Relaxed structures from a DFT study of RuCp2 adsorbed on diamond(100)-(2×1), with one H on each dimer atom

They can include metastable forms and reference structures, such as a clean host or a free molecule. Learned potentials proposed many of the starting structures, and made any amorphous part.

A slab (C138H42Ru), relaxed in r2SCAN+rVV10 with the first 64 atoms held:
181
Lattice="10.0616 0 0 0 10.0616 0 0 0 29" pbc="T T F"
H 0 0.053 5.001
H 2.515 0.054 5
H 5.031 0.055 5
H 7.546 0.054 5
H 0 2.539 5.028
H 2.516 2.54 5.028
H 5.031 2.541 5.029
H 7.546 2.54 5.028
H 0 5.085 5
H 2.516 5.085 5
H 5.031 5.085 5.001
H 7.546 5.085 5
H 0 7.57 5.028
H 2.517 7.57 5.029
H 5.031 7.57 5.028
H 7.545 7.57 5.029
C 0 0.473 6.012
C 2.515 0.473 6.011
C 5.031 0.474 6.012
C 7.546 0.473 6.011
C 0 2.096 6.029
C 2.515 2.097 6.029
C 5.031 2.097 6.03
C 7.546 2.097 6.029
C 0 5.504 6.012
C 2.515 5.504 6.012
C 5.031 5.504 6.012
C 7.546 5.504 6.012
C 0 7.127 6.03
C 2.516 7.127 6.03
C 5.031 7.127 6.029
C 7.546 7.127 6.03
C 1.258 0.11 6.818
C 3.773 0.11 6.818
C 6.288 0.11 6.818
C 8.804 0.11 6.818
C 1.258 2.446 6.843
C 3.773 2.446 6.844
C 6.289 2.446 6.844
C 8.804 2.446 6.843
C 1.258 5.141 6.818
C 3.773 5.141 6.819
C 6.288 5.141 6.819
C 8.804 5.141 6.818
C 1.258 7.477 6.843
C 3.774 7.477 6.843
C 6.288 7.477 6.843
C 8.804 7.477 6.843
C 1.258 3.808 7.638
C 3.773 3.808 7.638
C 6.289 3.808 7.638
C 8.804 3.808 7.638
C 1.258 8.839 7.638
C 3.773 8.839 7.638
C 6.288 8.839 7.638
C 8.804 8.839 7.638
C 1.258 1.258 7.823
C 3.773 1.258 7.823
C 6.288 1.258 7.823
C 8.804 1.258 7.823
C 1.258 6.289 7.823
C 3.773 6.289 7.824
C 6.288 6.289 7.824
C 8.804 6.289 7.823
C 0 3.809 8.563
C 2.515 3.809 8.564
C 5.031 3.809 8.563
C 7.546 3.809 8.563
C 0 8.839 8.563
C 2.515 8.839 8.563
C 5.03 8.839 8.563
C 7.546 8.839 8.563
C 0 1.261 8.675
C 2.515 1.261 8.675
C 5.03 1.261 8.675
C 7.546 1.261 8.675
C 0 6.292 8.675
C 2.515 6.292 8.675
C 5.03 6.292 8.675
C 7.546 6.292 8.675
C 0 2.556 9.457
C 2.515 2.556 9.457
C 5.031 2.556 9.457
C 7.546 2.556 9.457
C 0 7.586 9.456
C 2.515 7.586 9.457
C 5.031 7.586 9.457
C 7.546 7.586 9.456
C 0 0.008 9.568
C 2.515 0.008 9.569
C 5.031 0.008 9.568
C 7.546 0.008 9.568
C 0 5.039 9.569
C 2.515 5.039 9.569
C 5.031 5.039 9.569
C 7.546 5.039 9.569
C 1.258 2.558 10.309
C 3.773 2.558 10.309
C 6.288 2.558 10.308
C 8.804 2.558 10.308
C 1.258 7.589 10.308
C 3.773 7.589 10.309
C 6.288 7.589 10.307
C 8.804 7.589 10.307
C 1.258 0.009 10.493
C 3.773 0.009 10.494
C 6.288 0.009 10.493
C 8.804 0.008 10.493
C 1.258 5.04 10.495
C 3.773 5.04 10.495
C 6.288 5.04 10.495
C 8.804 5.04 10.495
C 1.258 1.37 11.289
C 3.773 1.37 11.289
C 6.289 1.37 11.288
C 8.803 1.37 11.288
C 1.258 3.707 11.314
C 3.773 3.707 11.314
C 6.289 3.707 11.313
C 8.804 3.707 11.313
C 1.257 6.402 11.29
C 3.773 6.402 11.29
C 6.289 6.403 11.289
C 8.804 6.403 11.289
C 1.257 8.738 11.312
C 3.773 8.738 11.313
C 6.289 8.738 11.311
C 8.803 8.737 11.31
C -0.001 1.72 12.102
C 2.515 1.721 12.102
C 5.031 1.72 12.102
C 7.546 1.72 12.102
C 0 3.343 12.12
C 2.515 3.344 12.12
C 5.031 3.343 12.12
C 7.546 3.343 12.12
C -0.001 6.755 12.103
C 2.515 6.753 12.103
C 5.032 6.754 12.103
C 7.546 6.755 12.102
C -0.001 8.377 12.117
C 2.515 8.376 12.119
C 5.032 8.377 12.119
C 7.547 8.377 12.118
H 2.515 1.279 13.105
H 5.032 1.277 13.103
H 7.545 1.273 13.101
H 10.06 1.275 13.103
H 0 3.764 13.131
H 2.515 3.763 13.131
H 5.031 3.763 13.131
H 7.546 3.764 13.131
H 2.515 6.312 13.106
H 5.034 6.313 13.106
H 7.546 6.319 13.105
H 10.059 6.316 13.107
H 2.515 8.796 13.131
H 5.036 8.797 13.13
H 7.548 8.796 13.125
H 10.056 8.798 13.127
H 6.04 0.39 15.485
H 8.697 0.866 15.489
C 6.622 8.293 15.65
C 6.818 9.706 15.557
C 8.226 9.959 15.557
C 7.908 7.673 15.708
H 5.671 7.784 15.659
H 9.968 8.552 15.667
C 8.899 8.701 15.65
H 8.098 6.612 15.774
Ru 7.674 8.992 17.426
H 5.967 0.602 19.112
H 8.609 1.144 19.087
C 8.163 0.163 19.152
C 8.868 8.986 19.246
C 6.764 9.938 19.164
C 7.905 7.934 19.316
H 5.667 7.99 19.308
C 6.605 8.522 19.266
H 9.94 8.867 19.265
H 8.122 6.88 19.4

A slab (C138H42Ru), relaxed in r2SCAN+rVV10 with the first 64 atoms held:
181
Lattice="10.0616 0 0 0 10.0616 0 0 0 29" pbc="T T F"
H 0 0.053 5.001
H 2.515 0.054 5
H 5.031 0.055 5
H 7.546 0.054 5
H 0 2.539 5.028
H 2.516 2.54 5.028
H 5.031 2.541 5.029
H 7.546 2.54 5.028
H 0 5.085 5
H 2.516 5.085 5
H 5.031 5.085 5.001
H 7.546 5.085 5
H 0 7.57 5.028
H 2.517 7.57 5.029
H 5.031 7.57 5.028
H 7.545 7.57 5.029
C 0 0.473 6.012
C 2.515 0.473 6.011
C 5.031 0.474 6.012
C 7.546 0.473 6.011
C 0 2.096 6.029
C 2.515 2.097 6.029
C 5.031 2.097 6.03
C 7.546 2.097 6.029
C 0 5.504 6.012
C 2.515 5.504 6.012
C 5.031 5.504 6.012
C 7.546 5.504 6.012
C 0 7.127 6.03
C 2.516 7.127 6.03
C 5.031 7.127 6.029
C 7.546 7.127 6.03
C 1.258 0.11 6.818
C 3.773 0.11 6.818
C 6.288 0.11 6.818
C 8.804 0.11 6.818
C 1.258 2.446 6.843
C 3.773 2.446 6.844
C 6.289 2.446 6.844
C 8.804 2.446 6.843
C 1.258 5.141 6.818
C 3.773 5.141 6.819
C 6.288 5.141 6.819
C 8.804 5.141 6.818
C 1.258 7.477 6.843
C 3.774 7.477 6.843
C 6.288 7.477 6.843
C 8.804 7.477 6.843
C 1.258 3.808 7.638
C 3.773 3.808 7.638
C 6.289 3.808 7.638
C 8.804 3.808 7.638
C 1.258 8.839 7.638
C 3.773 8.839 7.638
C 6.288 8.839 7.638
C 8.804 8.839 7.638
C 1.258 1.258 7.823
C 3.773 1.258 7.823
C 6.288 1.258 7.823
C 8.804 1.258 7.823
C 1.258 6.289 7.823
C 3.773 6.289 7.824
C 6.288 6.289 7.824
C 8.804 6.289 7.823
C 0 3.809 8.563
C 2.515 3.809 8.563
C 5.031 3.808 8.563
C 7.546 3.809 8.563
C 0 8.839 8.563
C 2.515 8.839 8.563
C 5.031 8.839 8.563
C 7.546 8.839 8.563
C 0 1.261 8.675
C 2.515 1.261 8.675
C 5.031 1.261 8.675
C 7.546 1.261 8.675
C 0 6.292 8.675
C 2.515 6.292 8.675
C 5.031 6.292 8.675
C 7.546 6.292 8.675
C 0 2.556 9.457
C 2.515 2.555 9.457
C 5.031 2.555 9.457
C 7.546 2.555 9.457
C 0 7.587 9.457
C 2.515 7.587 9.456
C 5.031 7.587 9.457
C 7.546 7.587 9.456
C 0 0.008 9.569
C 2.515 0.008 9.569
C 5.031 0.008 9.569
C 7.546 0.008 9.569
C 0 5.039 9.569
C 2.515 5.039 9.568
C 5.031 5.039 9.568
C 7.546 5.039 9.568
C 1.258 2.558 10.308
C 3.773 2.558 10.308
C 6.288 2.558 10.308
C 8.804 2.558 10.309
C 1.258 7.589 10.308
C 3.773 7.589 10.307
C 6.289 7.589 10.307
C 8.804 7.589 10.308
C 1.258 0.009 10.494
C 3.773 0.009 10.495
C 6.288 0.009 10.495
C 8.804 0.009 10.494
C 1.258 5.04 10.494
C 3.773 5.04 10.493
C 6.289 5.04 10.493
C 8.804 5.04 10.494
C 1.258 1.371 11.29
C 3.773 1.371 11.289
C 6.288 1.371 11.29
C 8.804 1.371 11.29
C 1.258 3.707 11.313
C 3.773 3.707 11.312
C 6.288 3.707 11.312
C 8.804 3.708 11.313
C 1.258 6.402 11.289
C 3.773 6.402 11.287
C 6.288 6.402 11.287
C 8.803 6.401 11.289
C 1.258 8.737 11.313
C 3.773 8.737 11.313
C 6.288 8.737 11.313
C 8.804 8.738 11.313
C 0 1.722 12.103
C 2.516 1.722 12.103
C 5.031 1.723 12.103
C 7.546 1.722 12.103
C 0 3.345 12.119
C 2.516 3.345 12.119
C 5.031 3.346 12.118
C 7.545 3.345 12.12
C 5.031 6.749 12.101
C 0 6.752 12.102
C 2.516 6.751 12.102
C 7.546 6.751 12.102
C 0 8.375 12.119
C 2.516 8.373 12.119
C 5.031 8.371 12.12
C 7.546 8.373 12.12
H 0 1.281 13.105
H 2.516 1.281 13.105
H 5.031 1.281 13.105
H 7.546 1.281 13.105
H 0 3.765 13.131
H 2.519 3.767 13.13
H 5.03 3.772 13.126
H 7.543 3.767 13.131
H 0 6.31 13.105
H 2.52 6.309 13.104
H 5.032 6.306 13.099
H 7.541 6.31 13.104
H 0 8.794 13.131
H 2.516 8.794 13.131
H 5.03 8.787 13.133
H 7.545 8.793 13.131
H 2.925 5.041 15.552
C 3.899 5.504 15.607
C 4.161 6.909 15.628
H 3.42 7.693 15.585
H 5.292 3.749 15.659
C 5.153 4.819 15.663
C 6.19 5.802 15.715
C 5.576 7.093 15.695
H 6.093 8.041 15.714
H 7.25 5.604 15.76
Ru 4.911 6.016 17.466
H 2.766 4.998 19.174
C 3.735 5.472 19.217
C 3.981 6.879 19.236
H 3.231 7.654 19.209
H 5.146 3.734 19.279
C 4.995 4.802 19.273
C 6.02 5.795 19.327
C 5.394 7.079 19.304
H 5.899 8.032 19.337
H 7.082 5.609 19.381
